HSE06 run on WICl3 [C2/m] finished: largest absolute integrated magnetization in any W atomic sphere = 1.16 Bohr magnetons
r²SCAN+U shifted to the HSE06 gap run on orthorhombic CrMgTlF6 [Ima2] finished: long-wavelength index of refraction = 1.56, high-frequency relative permittivity = 2.44, refractive index n (λ = 589 nm) = 1.58, zero-frequency electronic birefringence Δn(0) = 0.008, birefringence at 589 nm = 0.009, reciprocal dispersive power = 52
r2SCAN run on monoclinic Pd3Sr2Ge2 [C2/m] finished: ⟨V_Bader⟩(Sr) = 19.7 Å³, ⟨V_Bader⟩(Pd) = 23.4 Å³, ⟨V_Bader⟩(Ge) = 21.9 Å³
r²SCAN shifted to the HSE06 gap run on rhombohedral NpPa6N12 [R-3] finished: ordinary refractive index at 589 nm = 3.19, refractive index along the c axis at 589 nm = 3.10
r2SCAN run on orthorhombic Pt3NiCo2 [Cmmm] finished: number of electrons in occupied 3d states per Co atom = 7.6, occupied Co 3d band center relative to the Fermi level = -2.72 eV, number of electrons in occupied 3d states per Ni atom = 8.7, occupied Ni 3d band center relative to the Fermi level = -2.07 eV, number of electrons in occupied 5d states per Pt atom = 9.0, occupied Pt 5d band center relative to the Fermi level = -3.79 eV
r²SCAN+rVV10 run on Bi2AlSe4Br [C2/m] finished: number of electrons in occupied 6s states per Bi atom = 1.9, mean energy of the filled bismuth 6s states measured from the valence band edge = -10.15 eV, number of electrons in occupied 6p states per Bi atom = 2.3, number of electrons in occupied 3p states per Al atom = 1.8, number of electrons in occupied 4p states per Se atom = 4.5, mean energy of the filled selenium 4p states measured from the valence band edge = -2.32 eV
r2SCAN run on rhombohedral Al8YSr3 [R3m] finished: R(450 nm) = 58 %, R(550 nm) = 56 %, R(633 nm) = 57 %, R(650 nm) = 57 %
HSE06 run on lacunar spinel Ti4GaS8 finished: largest absolute integrated magnetization in any Ti atomic sphere = 0.62 Bohr magnetons
r²SCAN+U run on orthorhombic In2FeTeO8 [Cmmm] finished: number of electrons in occupied 5s states per Te atom = 0.7, occupied Te 5s band center relative to the Fermi level = -9.54 eV, number of electrons in occupied 5p states per Te atom = 1.2, occupied Te 5p band center relative to the Fermi level = -5.42 eV, number of electrons in occupied 2p states per O atom = 4.9, occupied O 2p band center relative to the Fermi level = -2.42 eV
r2SCAN run on tetragonal Al4GaPd3Ca2 [P-4m2] finished: interband ε_2 at 3 eV = 4.9, interband ε_2 at 5 eV = 5.6
r2SCAN run on tetragonal Co8YCa3P8 [P4/mmm] finished: total magnetic moment per atom = 0.3 μ_B/atom
r2SCAN run on YCo2P2 [P-3m1] finished: ⟨V_Bader⟩(Y) = 14.4 Å³, ⟨V_Bader⟩(Co) = 12.3 Å³, ⟨V_Bader⟩(P) = 18.5 Å³